{"compound": "gaseous BCl(NCO)", "system": "name: chloro(isocyanato)boron", "method": "ωB97M-V//ωB97X-D3(BJ)", "remark": "not checked against measurements", "adiabatic ionization energy [eV]": 6.79}
{"compound": "neutral complex [VOF2(H2O)3] in water", "system": "S = 1/2 state in an octahedral environment", "method": "ωB97M-V/SMD//B3LYP-D4 with 12 explicit outer waters", "total IAO charge on the outer water molecules [e]": 0.10}
{"compound": "RuSi", "space_group": "Pm-3m, cubic", "system": "freestanding 0.62-nm-thick (110)-oriented thin film, 3-layer slab at 300 K, current in the [001] direction", "method": "RPBE on rescaled r2SCAN geometries", "remark": "not checked against measurements", "conductance per unit width in the ballistic limit [G₀/nm]": 7.70, "G_ballistic/A [×10¹⁵ S/m²]": 0.954, "(G_bal/A)/(G_bal/A)_bulk": 2.15, "relative conductivity σ/σ_bulk (constant-τ approximation, same τ for both)": 1.16}
{"compound": "[Ru(NH2OH)2(H2O)4]³⁺ complex in water", "system": "octahedral, doublet, ligand bound by 1 O on N and 1 amine N, protonated at O on N and amine N; ligand, in any protonation state: hydroxylamine", "method": "ωB97M-V/SMD//B3LYP-D4 with no outer waters", "IAO-derived charge on the ruthenium atom [e]": 1.34, "mean IAO partial charge per coordinated NH2OH [e]": 0.39, "⟨q_IAO⟩ of the H₂O ligands [e]": 0.22, "maximum hydrogen IAO charge [e]": 0.453, "Nα − Nβ on Ru": 0.89}